Calculated properties

When a neutral Cu-on-Sc antisite (site 1 of 4) in Sc8PdCu2 in C2/m (33-atom cell, from the pure elements) is calculated with r²SCAN+D3(BJ)-ATM, the defect formation energy is 0.3 eV.

We ran rMS-RPBEl on a neutral vacancy on the Zr sublattice in Zr$_2$ZnN in P6$_3$/mmc, no. 194 (32-atom supercell, referenced to the pure elements) (remark: doubtful: it includes the strain energy of another functional's geometry) and found that its defect formation energy is 3.4 eV.

We ran DFT-PBEsol on a neutral Sc antisite on the Ga site in Sc$_3$Co$_2$Ga in P4/mmm, no. 123 (24-atom supercell, referenced to the pure elements) and found that its defect formation energy is 2.0 eV.

When a neutral Ca antisite on the Zn site (5-fold site) in Ca$_2$Au$_4$Zn$_3$Sn in P$\bar{4}$m2, no. 115 (30-atom supercell, referenced to the pure elements) is calculated with DFT-r2SCAN, the defect formation energy is 0.6 eV.

When a neutral Y interstitial in YIrZn in P31m (27-atom cell, from the pure elements) is calculated with TM (remark: doubtful: it includes the strain energy of another functional's geometry), the defect formation energy is 2.0 eV.

We ran DFT-PBEsol on a neutral vacancy on the Si sublattice (site 2 of 4) in NbW$_3$Si$_8$ in P4/mmm, no. 123 (48-atom supercell, referenced to the pure elements) and found that its defect formation energy is 3.0 eV.

When a neutral vacancy on the Cu sublattice (next to 8 Cu and 4 Ni) in Ni$_4$Cu$_3$ in I4/mmm, no. 139 (Cu-rich limit, 35-atom supercell) is calculated with DFT-r2SCAN, the defect formation energy is 1.3 eV.

When a neutral vacancy on the La sublattice (site 2 of 2) in LaZnSi in P6$_3$/mmc, no. 194 (36-atom supercell, referenced to the pure elements) is calculated with DFT-PBEsol, the defect formation energy is 4.1 eV.

When a neutral vacancy on the Y sublattice (14-fold site) in Y$_5$Ni$_2$Sn in Fmmm, no. 69 (32-atom supercell, referenced to the pure elements) is calculated with DFT (LDA) (remark: doubtful: it includes the strain energy of another functional's geometry), the defect formation energy is 1.9 eV.

We ran vdW-DF-cx on a neutral Sb vacancy in BaMg2Sb2 in I4/mmm (45-atom cell, from the pure elements) (remark: doubtful: it includes the strain energy of another functional's geometry) and found that its defect formation energy is 2.8 eV.

When a neutral vacancy on the Ba sublattice in ordered Ba$_{0.5}$Ca$_{0.5}$AuSb in P$\bar{3}$m1, no. 164 (24-atom supercell, referenced to the pure elements) is calculated with rMS-RPBEl (remark: doubtful: it includes the strain energy of another functional's geometry), the defect formation energy is 3.4 eV.

We ran PET-OMat-S (machine-learned potential) on a neutral Ru antisite on the Fe site in ScRuFe$_2$C in P4/mmm, no. 123 (30-atom supercell, referenced to the pure elements) and found that its defect formation energy is -0.1 eV.

When a neutral B-on-Ga antisite in GaAl2BAs4 in Pmm2 (64-atom cell, from the pure elements) is calculated with r²SCAN+D4 (remark: doubtful: it includes the strain energy of another functional's geometry), the defect formation energy is 1.8 eV.

When a neutral Al antisite on the In site (site 3 of 4) in ordered In$_{0.625}$Al$_{0.375}$As in P222, no. 16 (32-atom supercell, referenced to the pure elements) is calculated with r²SCAN+D3(BJ), the defect formation energy is -0.5 eV.

When a neutral vacancy on the Ga sublattice in WNi$_6$Ga in P4/mmm, no. 123 (32-atom supercell, referenced to the pure elements) is calculated with DFT-HSE06 (remark: doubtful: it includes the strain energy of another functional's geometry), the defect formation energy is 2.2 eV.

When a neutral vacancy on the Cu sublattice in CaYCu$_2$Ge$_2$ in P$\bar{3}$m1, no. 164 (24-atom supercell, referenced to the pure elements) is calculated with DFT-HSE06 (remark: doubtful: it includes the strain energy of another functional's geometry), the defect formation energy is 1.1 eV.

When a neutral vacancy on the Ti sublattice (14-fold site) in Ti$_6$Al$_2$P in P$\bar{6}$2m, no. 189 (54-atom supercell, referenced to the pure elements) is calculated with DFT-HSE06 (remark: doubtful: it includes the strain energy of another functional's geometry), the defect formation energy is 3.1 eV.

We ran DFT-PBEsol on a neutral P-on-Sb antisite in InAlPSb in P21/m (32-atom cell, from the pure elements) and found that its defect formation energy is -0.1 eV.

We ran OFR2 on a neutral vacancy on the Ir sublattice (next to 12 Ir) in NbIr$_7$ in Fm$\bar{3}$m, no. 225 (Ir-rich limit, 32-atom supercell) (remark: doubtful: it includes the strain energy of another functional's geometry) and found that its defect formation energy is 2.0 eV.

We ran DFT (LDA) on a neutral vacancy on the Ti sublattice (site 3 of 3) in TiCu$_2$Al in P4mm, no. 99 (48-atom supercell, referenced to the pure elements) (remark: doubtful: it includes the strain energy of another functional's geometry) and found that its defect formation energy is 3.3 eV.

When a neutral vacancy on the S sublattice (site 2 of 2) in ZnGa$_2$S$_2$Te$_2$ in P1, no. 1 (35-atom supercell, referenced to the pure elements) is calculated with BEEF-vdW (remark: doubtful: it includes the strain energy of another functional's geometry), the defect formation energy is 2.3 eV.

We ran DFT-HSE06 on a neutral vacancy on the O sublattice in KLi$_6$BiO$_6$ in R$\bar{3}$m, no. 166 (28-atom supercell, referenced to the pure elements) (remark: doubtful: it includes the strain energy of another functional's geometry) and found that its defect formation energy is 3.3 eV.

We ran DFT-r2SCAN on a neutral Cs vacancy (16-fold site) in Cs4Cu2SbBi in Amm2 (32-atom cell, from the pure elements) and found that its defect formation energy is 1.4 eV.

When a neutral vacancy on the Mg sublattice in ordered Mg$_{0.5}$Hg$_{0.5}$Se in P2$_1$/m, no. 11 (32-atom supercell, referenced to the pure elements) is calculated with DFT (LDA), the defect formation energy is 3.9 eV.